am-InGaZnO₄, 13 O atoms (those within 4 Å of the defect) at an O vacancy (charge +2; the missing O was bonded to 2 In and 1 Zn; nearest metals In at 1.9 Å, In at 2.3 Å, Zn at 2.4 Å, Ga at 3.4 Å and Ga at 3.5 Å) / DFT-r2SCAN (remark: not checked against measurements; a learned potential made the glass; includes a lasting rearrangement of the glass; without the cell's charged background, about 0.2 eV higher per unit of positive charge) / average O 1s XPS binding-energy shift (initial-state approximation, referenced to the same atoms without the defect): 0.10 eV